C-doped Σ13 (510)[001] symmetric tilt grain boundary in bcc W, 0.77 nm² per solute atom | r2SCAN (remark: this method missed its lab check) | minimum segregation energy over all sites, relative to an interstitial site in bulk W (negative if bound) -3.12 eV